First-principles data

Calculations on a surface W atom (bonded to 10 W, and to Xe of the adsorbate; level with the adsorbate-free surface's top heavy atom) beside reacted XeF2 (split into Xe (on W) and 2 × F (on W)) on bare W(110) slab (adsorbate coverage of 0.88 per nm²) with r2SCAN+rVV10 (remark: other products may be lower) yield a shortest W-W bond distance of 2.64 Å, a longest W-W bond distance of 3.20 Å and an interatomic distance of the W-Xe bond (substrate to adsorbate) of 3.39 Å.

With r2SCAN ΔSCF on r2SCAN+rVV10 geometries, we obtain for a C atom (in C4H10AlO; bonded to 3 H and Al) of reacted AlMe2(OiPr) (split into C4H10AlO (on Ru) and CH3 (on Ru)) on bare Ru(0001) slab (adsorbate coverage of 0.99 per nm²) (remark: not checked against measurements; other products may be lower) a shift in carbon 1s binding energy from that of C bonded to 3 H and Al in vapor-phase dimethylaluminum isopropoxide (DMAI), once the pre-adsorption surface work function is added of -1.25 eV, an initial-state part of the C 1s shift (relative to C bonded to 3 H and Al in gaseous AlMe2(OiPr), after adding the adsorbate-free surface's work function) of 0.73 eV and a final-state (screening) part of the C 1s shift (relative to C bonded to 3 H and Al in gaseous AlMe2(OiPr), after adding the adsorbate-free surface's work function) of -1.98 eV.

Calculations on a Zn atom (neighbours O at 1.88, 1.95, 1.99 and 2.14 Å; nearest metal Zn at 2.82 Å; 2.38 Å from the defect) at an O vacancy (charge +1; the missing O was bonded to 2 Ga and 2 Zn; nearest metals Ga at 1.9 Å, Zn at 2.4 Å, Zn at 2.4 Å, Ga at 2.7 Å and Ga at 3.5 Å) in amorphous In-Ga-Zn oxide (In:Ga:Zn = 1:3:6) with HSE06 on r2SCAN geometries (remark: not checked against measurements; a learned potential made the glass; the isotropic part lacks core polarization; this form is never the stable one in HSE06) yield a zinc-67 isotropic hyperfine constant of 4.5 MHz, a smallest-magnitude principal component of the zinc-67 hyperfine interaction of 2.6 MHz, an intermediate-magnitude principal value of the ⁶⁷Zn hyperfine tensor of 3.8 MHz and a zinc-67 principal hyperfine parameter A of largest magnitude of 7.2 MHz.

With HSE06, we obtain for interstitial O near the a-Al2O3/a-InGaZn4O7 interface (amorphous Al2O3 layer, 5.4 Å away from interface 2, bonded to 1 oxygen when the charge is +2 and to 4 aluminum when it is -2) (remark: one site in one model; the defect moves or rebonds away from this site; its depth differs with its charge; this method missed its lab check) an effective electron correlation energy, U_eff, of the defect in charge state 0 of 1.85 eV.

With transition-state theory with Eckart tunneling on ωB97M-V//ωB97X-D3(BJ), we obtain for Ir(acac)(CO)2 + SiH2Cl2 → IrH(CO)2 + SiHCl2OC(CH3)(CHC(CH3)(O)) (ligand exchange, gas phase) (acac: acetylacetonate) (remark: not checked against measurements) a log10 of the ratio of reaction rate to collision rate at 100 °C in the high-pressure limit of -18.0, a log10 of the ratio of reaction rate to collision rate at 200 °C in the high-pressure limit of -15.4, a log10 of the ratio of reaction rate to collision rate at 300 °C in the high-pressure limit of -13.7 and a log10 of the ratio of reaction rate to collision rate at 400 °C in the high-pressure limit of -12.5.

With r2SCAN on HSE06 geometries, we obtain for As incorporated on the Si sublattice in beta-Si3N4 in P6_3/m, #176 (charge 0, spin 1/2, about Cs symmetry, nucleus: Si with 4 N at 1.73 Å, 3.13 Å from the atom with the most spin) (remark: this charge is never the stable one) a ∫(ρ↑ − ρ↓) dV over the atom's Voronoi cell of 0.008 electrons.

Calculations on the Si + I system (two neutral atoms in free space) (lowest electronic state identified) with scalar-relativistic r2SCAN yield a highest occupied molecular orbital (HOMO) energy at r = 0.6 Å of -1.86 eV, a highest occupied molecular orbital (HOMO) energy at r = 0.7 Å of -2.95 eV, a highest occupied molecular orbital (HOMO) energy at r = 0.8 Å of -2.97 eV, a highest occupied molecular orbital (HOMO) energy at r = 0.9 Å of -2.87 eV, a highest occupied molecular orbital (HOMO) energy at r = 1 Å of -2.77 eV and a highest occupied molecular orbital (HOMO) energy at r = 1.1 Å of -2.74 eV.

With PBE0-D3(BJ)//ωB97X-D3(BJ), we obtain for the electron-induced dipolar dissociation of gaseous ReF4 into F⁻ and ReF3⁺ (remark: not checked against measurements) a 0 K thermochemical limit for the reaction of 10.26 eV.

Calculations on an Y–vacancy defect pair (Y(La)–V(La)) in hexagonal La2O3 in P-3m1, #164 (ground-state configuration along the migration path) with r2SCAN (remark: a rival form or path lies close; not checked against measurements) yield a P_min (q = -3, EF at VBM), lowest principal value of the elastic dipole tensor Pij (P > 0 for expansion) of -1.0 eV, a middle eigenvalue of the elastic dipole tensor, charge state -3, EF at the valence band maximum (positive for lattice expansion) of 5.9 eV and a P1 in the -3 charge state for EF = Ev (elastic dipole principal values ordered P1 ≥ P2 ≥ P3, positive for dilatation of the crystal) of 7.2 eV.

With RPBE//rev-vdW-DF2, we obtain for the reaction MoO2(acac)2(g) + 1/4 O2(g) → Mo(s) + 7/2 CH3CHO(g) + 3 CO(g) (acac: acetylacetonate) (remark: this method missed its lab check, putting depositions too far uphill) a reaction energy from total electronic energies of 4.18 eV, a reaction free energy at 200 °C with each gas at 1 bar of -0.48 eV, a reaction free energy at 300 °C with each gas at 1 bar of -1.35 eV and a reaction free energy at 400 °C with each gas at 1 bar of -2.21 eV.

With ωB97X-D3(BJ), we obtain for gaseous PF3 (name: phosphorus trifluoride) a ZPVE of 0.236 eV.

With ωB97M-V//ωB97X-D3(BJ), we obtain for gaseous NiMe⁻ (anion of: methylnickel) (remark: a ground state's spin is unsure) a ground state multiplicity M of 3.

With HSE06 at r2SCAN's lattice, we obtain for Si on Zr's site in monoclinic ZrO2 in P21/c (charge 0, C1 symmetry, local vibrational mode: the 2nd highest of 3) (remark: its lab check passed, but had no case like this; the structure may be metastable in r2SCAN) a harmonic wavenumber of 867 1/cm.

Calculations on TiO2:Sc,Sb (rutile, 1 Sc_Ti + 1 Sb_Ti in 8 f.u.) (most favorable arrangement found, cell and ions relaxed, space group C2/m, axes referred to ideal rutile, a ≤ b) with r2SCAN+rVV10 (remark: this method missed its lab check; undoped rutile TiO2 comes out much too soft) yield a soft TO mode frequency for E ∥ a of 119 1/cm, a soft TO mode frequency for E ∥ b of 119 1/cm, an ω_soft (E ∥ c) of 80 1/cm, a soft-mode fraction of the ionic dielectric constant along a of 0.25, a ratio of the soft-mode dielectric strength to the ionic permittivity along b of 0.25 and a fraction of the c-axis ionic permittivity due to the soft mode of 0.83.

Calculations on OH adsorbed on GaN(0001), with OH on three in four of the top Ga atoms and H2O on the rest (non-dissociative adsorption, θ = 0.95 nm⁻²) with r2SCAN+rVV10 (remark: a self-trapped state could be lower; the gap nearly closes, so it's sensitive to the cell and method; the slab has an unscreened polarization field; the surface is metastable, as it has a lower form; at best metastable, as a reacted form is lower in r2SCAN+rVV10; a bond of the surface opens) yield an E_def(surface) of 2.14 eV, an adsorbate strain energy (distortion/interaction analysis) of 0.01 eV, an adsorbate-surface interaction energy E_int at the adsorbed geometry of -2.83 eV, a ΔEc,nl on adsorption (nonlocal dispersion term) of -0.17 eV, an adsorption-induced change in zero-point energy of 0.15 eV and a highest adsorbate harmonic frequency of 3818 1/cm.

With r2SCAN ΔSCF, we obtain for an O atom (neighbours Ga at 1.92 Å (which has 4 O), Ga at 1.99 Å (5 O), Ga at 2.02 Å (5 O); 2.51 Å from the defect) at interstitial H (charge -1; as H on metal; nearest metals Ga at 1.7 Å, Ga at 1.8 Å, Ga at 2.6 Å, Ga at 3.2 Å and Ga at 3.4 Å) in amorphous Ga2O3 (remark: not checked against measurements; a learned potential made the glass; usually not the lowest form at this charge; without the cell's charged background, about 0.2 eV higher per unit of positive charge) a XPS chemical shift ΔEb of the O 1s level relative to its mean in the defect-free film of -1.41 eV.

With r2SCAN, we obtain for germanium on the tantalum sublattice at the (0001) stacking fault in TaSi2 in P6_222, #180 (1/6[2-1-10] translation across the fault plane) a QTAIM charge of Ge in the site adjacent to the fault plane of -0.22 e, a d_min(Ge–X) at the site nearest the fault plane, X = any neighboring atom of 2.475 Å, a Bader charge of Ge far from the fault of -0.15 e, a shortest interatomic distance to Ge at a site far from the fault of 2.502 Å and a relaxation volume far from the fault of 4.6 Å^3.

With rev-vdW-DF2, we obtain for Cp adsorbed on Si-terminated hexagonal MoSi2(10-11) a net Bader charge of the adsorbate of -0.59 e, a ΔΦ (after minus before adsorption) at one adsorbate per 1.07 nm² of -0.83 eV and a largest harmonic frequency of the adsorbed species of 3136 1/cm.

Calculations on the elementary step AlHF2* + * → AlHF* + F* on Al3Ta(110) with Al termination with harmonic transition-state theory on optB88-vdW//rev-vdW-DF2 (remark: the same calculation in rev-vdW-DF2 missed its lab check on barriers) yield a log10 kf(200 °C) in s⁻¹ of 5.5, a log10 kf(300 °C) in s⁻¹ of 7.0, a log10 kf(400 °C) in s⁻¹ of 8.0, a log10 of the reverse rate constant in s⁻¹ at 300 °C, per site at unit coverages of 13.1 and a log10 of the fraction of gas-phase collisions with the surface that lead to reaction at 300 °C of 0.0.

With HSE06-D3(BJ)//r2SCAN+rVV10, we obtain for the reaction O-H* + GaMe3 → O-GaMe2* + CH4 (first ligand exchange) on hydroxylated wz-ZnO(0001) with 5.6 bridging OH per nm² (surface supercell of 1.08 nm²) (remark: not checked against measurements; a more strongly bound state lies off this path; the polar slab has an unscreened field) a ΔE_ads before reaction (negative if bound) of -1.54 eV.

Calculations on a surface O atom (bonded to Si, and to Zr of the adsorbate; 0.3 Å below the adsorbate-free surface's top heavy atom) beside the adsorbed product of the step O-Zr(NEtMe)3* + H2O → O-Zr(NEtMe)2(OH)* + HNEtMe (earlier: Zr(NEtMe)4 binds at O-H and loses NEtMe as HNEtMe) on SiO2(101) (α-cristobalite, single SiOH: 4.9 nm⁻²) (adsorbate coverage of 0.61 per nm²) with PBEsol ΔSCF on r2SCAN+rVV10 geometries (remark: its lab check passed, but had no case like this; the product may have lower forms) yield a BE(O 1s) relative to E_vac of the surface prior to adsorption (single-line experimental calibration) of 536.28 eV and an EB(O 1s) − EB(substrate O 1s) of -1.66 eV.

With r2SCAN + Landauer transport, we obtain for the fcc Cu(001) / bcc W(001) junction (listed bottom to top, common cell with 8:5 surface unit cells, peak strain 0.5%, successive crystals' close-packed directions rotated 18°) (remark: this method missed its lab check; an idealized interface; it has moments that may be an artifact) a resistance–area product (RA) of 1.30 fΩ m², a mean electron reflectance for upward incidence from the lower Cu of 61.1 %, an average reflection probability R for electrons incident from the upper W side of 51.3 % and a Landauer–Büttiker conductance per unit area of 0.4328 ×10¹⁵ S/m².

Calculations on the elementary step SiCl3N(CH3)2* + * → SiCl2N(CH3)2* + Cl* on CoSi2(111) with Si termination with rev-vdW-DF2 (remark: not checked against measurements) yield a reaction energy relative to isolated adsorbed species, without coadsorbate interactions of -1.11 eV.

With HSE06 on r2SCAN geometries, we obtain for a Zn atom (bonded to 3 O; to 4 O without the defect; 2.76 Å from the defect) at interstitial H (charge -1; as a hydroxyl; nearest metals In at 2.4 Å, Zn at 2.5 Å, Zn at 2.6 Å, Zn at 2.8 Å and Zn at 2.9 Å) in amorphous In-Zn oxide (In:Zn = 1:3) (remark: such values missed their lab check; a learned potential made the glass; it may ionize in a larger cell; metals trap two of the electrons, and in HSE06 such forms are almost never as stable as charge +1; includes a lasting rearrangement of the glass; the sign means little, as η is near 1) a ⁶⁷Zn C_Q of -20.2 MHz.

With DD-RSH-CAM, we obtain for Si incorporated on the O sublattice in zeta-Nb2O5 (8f Wyckoff site, 2 Nb neighbours, mean distance 1.94 Å) (remark: this charge state isn't settled) a d_min(Si–O), q = +6 of 1.74 Å, a Si dopant offset from the lattice site at q = +6 of 2.16 Å, a d_min(Si–O), q = +3 of 1.74 Å and a Si dopant offset from the lattice site at q = +3 of 1.99 Å.

With r2SCAN+rVV10, we obtain for acetic acid adsorbed on a free monolayer of WSe2 (non-dissociative adsorption, θ = 0.66 nm⁻²) an E_def(surface) of 0.00 eV, an adsorbate strain energy (distortion/interaction analysis) of 0.00 eV, an adsorbate-surface interaction energy E_int at the adsorbed geometry of -0.31 eV and a ΔEc,nl on adsorption (nonlocal dispersion term) of -0.21 eV.

With rev-vdW-DF2 on r2SCAN+rVV10 geometries, we obtain for one H2 molecule in a-SiOₓ (x = 1.5, Si44O66 model) (remark: not checked against measurements; the glass is a bond-switching model) a solution energy at the most stable site (relative to the free gas, negative if bound, median of 5 cells) of -0.14 eV.

Calculations on WO2F/t-WSi2(112) (Si-terminated) with RPBE//rev-vdW-DF2 (remark: the same calculation in rev-vdW-DF2 missed its lab check) yield a surface binding energy of the adsorbate, Eb (negative if bound) of -3.50 eV and an E_form using solid W and HF, H2O and H2 gases as references of -2.17 eV.

Calculations on an Al-on-Cu antisite in CuAl in C2/m, #12 (4i Wyckoff site of Cu, closest atom Al at a distance of 2.38 Å, unit cell with β = 125°) with RPBE + dilute-defect thermodynamics (remark: not checked against measurements) yield a low-temperature effective formation energy at exact stoichiometry of 0.60 eV.

Calculations on the reaction O-H* + HfCp(NMe2)3 → O-Hf(NMe2)3* + CpH (first ligand exchange) on hydroxylated monoclinic HfO2(-111), with 2.3 terminal OH and 2.3 bridging OH per nm² (1.31 nm² cell) with HSE06-D3(BJ)//r2SCAN+rVV10 (remark: r2SCAN+rVV10 missed its lab check on barriers; a higher saddle may lie on the way; a lower path may exist) yield an Ea (relative to the adsorbed state) of 0.80 eV, a TS energy vs. separated reactants of -0.66 eV, a reverse barrier from the adsorbed products of 2.77 eV and an effective energy barrier including the desorption step (largest climb from any state to any later state) of 0.80 eV.

With r2SCAN ΔSCF, we obtain for a-InGaZnO (In:Ga:Zn = 1:1:2) (without defects) (remark: such values missed their lab check; a learned potential made the glass) a change in the mean binding-energy difference O 1s less Ga 2p (relative to crystalline β-Ga2O3, mean over 6 quenched samples) of -0.23 eV, a change in the mean binding-energy difference O 1s less Ga 2p (relative to crystalline β-Ga2O3, lowest of 6 quenched samples) of -0.34 eV, a change in the mean binding-energy difference O 1s less Ga 2p (relative to crystalline β-Ga2O3, highest of 6 quenched samples) of -0.09 eV, a 1σ scatter of the shift in mean BE(O 1s) − mean BE(Ga 2p) over 6 quenched structures of 0.08 eV, a change in the mean binding-energy difference O 1s less In 3d (relative to crystalline In2O3, mean over 6 quenched samples) of 0.15 eV and a change in the mean binding-energy difference O 1s less In 3d (relative to crystalline In2O3, lowest of 6 quenched samples) of 0.10 eV.

Calculations on the reaction TiHNF* → TiHF* + N* on N/Ti-terminated TiN(100) with harmonic transition-state theory on r2SCAN+rVV10//rev-vdW-DF2 (remark: the same calculation in rev-vdW-DF2 missed its lab check on barriers) yield a log10 kf(200 °C) in s⁻¹ of -19.6, a log10 kf(300 °C) in s⁻¹ of -13.9, a log10 kf(400 °C) in s⁻¹ of -9.9 and a log10 of the reverse rate constant in s⁻¹ at 300 °C, per site at unit coverages of 11.8.